| Compound | Symmetry | System | Theory | Electron effective mass [m_0] |
|---|---|---|---|---|
| RbCdF$_3$ | Pm$\bar{3}$m | under biaxial strain of -2.25% in the (110) plane, other dimensions fixed | DFT (PBE) | 0.43 |